DFT-r2SCAN gives a (1 0 1) slab of BaLa2FeS5 (I4/mcm, tetragonal) (outermost layer a half layer of S, subsurface La) a computed surface electronic gap of 0.00 eV.
r2SCAN+rVV10 gives a (0 1 0) slab of K2ZnCl4 (Pna2_1, orthorhombic) (outermost layer K, subsurface 2 Cl) a computed surface electronic gap of 5.13 eV.
DFT-r2SCAN predicts that a (0 0 1) slab of In2O3 (Pbca, orthorhombic) (outermost layer O, subsurface In and O) has a computed surface electronic gap of 1.36 eV.
DFT-r2SCAN gives a (0 1 0) slab of cobaltite (CoAsS) (outermost layer S, subsurface Co) a computed surface electronic gap of 0.77 eV.